normal near-interface C-C bond in model 4 of the polar-face SiO<sub>2</sub>/4H-SiC stack, 1.1 Å into the 4H-SiC from interface 1, the Si face, (0001), of 4H-SiC against SiO2, total charge 0, reaction: C-C + H2O → C-OH + H-C by RPBE + transition-state theory with a kT/h prefactor (remark: one path at one site in one model; not checked against measurements) => log10 of the zero-point-corrected forward rate per second (at 125 °C) -30.4, log10 of the zero-point-corrected forward rate per second (at 400 °C) -12.5, log10 of the zero-point-corrected reverse rate per second (at 125 °C) -7.5, log10 of the zero-point-corrected reverse rate per second (at 400 °C) 1.1
silicon dangling bond with two O back-bonds and one Si back-bond near the SiO<sub>2</sub>/Si(001) interface (model no. 2), 0.9 Å into the amorphous SiO2 from interface 1, total charge 0, reaction: Si• + HF → Si-F + H by HSE06 + transition-state theory with a kT/h prefactor (remark: one path at one site in one model; a route with other bond changes is lower; the released atom ends up bonded, not free; an end point may not be fully relaxed; more than one step, with one saddle converged; the path dips below its start; not checked against measurements) => log10 of the zero-point-corrected forward rate per second (at 125 °C) 2.6, log10 of the zero-point-corrected forward rate per second (at 400 °C) 7.0